Computed values

HSE06 hybrid DFT predicts that In on Zn's site in zinc-blende ZnSe (F-43m) (charge +1) has an In–Se interatomic distance (4 closest Se neighbours) of 2.58 angstrom and a radial force constant k_r between In and each of its 4 nearest Se neighbours of 6.0 eV/Å².